Formula & Space group & Functional & Long-time d-shell moment in the paramagnet (maximum over sites) [Bohr magnetons] & Largest instantaneous d-shell magnetic moment [Bohr magnetons] \\
\hline
Rb2MgFeH6 & P-3m1 & PBEsol+DMFT & 0.037 & 1.241 \\